DFT results

| compound | space group | case | method | result |
|---|---|---|---|---|
| trigonal Mg2ZnAs2 | P3m1 | - | DFT-r2SCAN | ΔH_f -0.60 eV per atom |
| hexagonal ThRu3Si2 | P6/mmm | compare: mixture | RPBE against the same mixture | energy above the competing-phase mixture (RPBE) 44 meV per atom |
| Si with 5% Ge, doped with 10^18.78 cm⁻³ Ga, grown at 900 °C | - | - | VASP (PBEsol) | log₁₀(p/cm⁻³) 18.78; solid solubility as log10(atoms/cm³) 19.98 |
| tetragonal LuIr4B4 | I41/acd | - | DFT-r2SCAN | ρ_calc 15.49 g cm⁻³; formation energy ΔE_cp relative to the most competing phases 65 meV per atom; cohesive energy E_c 6.91 eV per atom; total density of states (TDOS) at E_F 0.36 per eV per atom |
| BaNiAs | P63/mmc | - | DFT-PBEsol | magnetization M 0.00 Bohr magnetons per atom |
| tetragonal RbIr2Ge2 | I4/mmm | - | DFT-r2SCAN | magnetization M 0.00 Bohr magnetons per atom |
| trigonal Sc2CF2 | P-3m1 | - | DFT-r2SCAN | shear modulus μ 56 GPa; elastic modulus 133 GPa |
| orthorhombic NaLiMoO4 | Pnma | - | DFT-r2SCAN | volume per atom 13.7 Å^3/atom |